Calculated properties

compound & system & theory & remark & ²⁷Al isotropic hyperfine coupling constant [MHz] & b(²⁷Al) = (A_∥ − A_iso)/2 [MHz] \\
\hline
w-AlN & nitrogen–nitrogen complex (N_i–N_i), charge +1, spin 1/2, about C1 symmetry, nucleus: Al with 4 N at 1.87 to 1.88 Å, 2.76 Å from the atom with the most spin & PBEsol on HSE06 geometries & the isotropic part lacks core polarization & 34.7 & 2.90 \\
corundum (Al2O3) & hafnium–nitrogen complex (Hf_Al–N_O), charge -1, spin 1/2, about C1 symmetry, nucleus: Al with 6 O at 1.81 to 1.99 Å, 3.58 Å from the atom with the most spin & DD-PBE0 on HSE06 geometries & the isotropic part lacks core polarization & 16.7 & 0.78 \\